Ba$_2$IrB (space group #64) by r2SCAN -> density 6.63 g/cm^3, E$_{coh}$ 4.70 eV/atom, total DOS at the Fermi energy 0.72 per eV per atom
dipotassium ditelluride (KTe) (space group #194) by HSE06 -> computed band gap 1.46 eV
magnesium metaborate (MgB$_2$O$_4$) (space group #60) by HSE06 -> static ε$_r$ 6.0
NaLi$_2$CoF$_6$ (space group #146) by r2SCAN+U -> atomic volume 10.7 Å³/atom
NaReN$_2$ (space group #160) by HSE06 -> computed smallest valence-to-conduction band separation at the same k-point 2.69 eV
LiBiS$_2$ (space group #227) by G0W0 with spin-orbit coupling -> computed band gap 1.90 eV
KAsBr$_6$ (space group #148) by r2SCAN -> ε$_∞$ 9.41
LiLuAl$_2$ (space group #225) by r2SCAN -> computed band gap 0.00 eV
dimolybdenum carbide (Mo$_2$C) (space group #194) by r2SCAN -> atomic volume 13.1 Å³/atom
niobium carbide (NbC) (space group #194) by r2SCAN -> heat of formation -0.57 eV/atom [experiment: NbC (Fm-3m): formation enthalpy -140.45 kJ/mol, or -0.72782 eV/atom (298 K)]
LaAlO3 (space group I4/mcm) by r2SCAN, of the electrons alone, at long wavelengths -> optical refractive index 2.098, double refraction 0.021 [experiment: LaAlO3 (R-3c): refractive index 2 (single crystal, at 611 nm)]
RaBaI$_2$F$_2$ (space group #99) by r2SCAN -> ε$_∞$ 3.44, minimum optical vibrational frequency 61 cm-1, frequency of the highest phonon mode 293 cm-1